B20 PtAl, substitutional Ta impurity at the Pt site, 1-in-32 replacement by DFT (r2SCAN) -> density of states within about 0.4 eV of the Fermi level 0.216 states/eV per atom
In2Ga2BAs5 [R3m] by DFT-PBEsol -> density of states within about 0.4 eV of the Fermi level 0.060 states/eV per atom
Pt2Pd3Cu [P4/mmm], neutral N interstitial, 54-atom cell by HSE12 -> density of states within about 0.4 eV of the Fermi level 0.660 states/eV per atom
MgYAu<sub>2</sub> [Fm-3m] by DFT-PBEsol -> density of states within about 0.4 eV of the Fermi level 0.524 states/eV per atom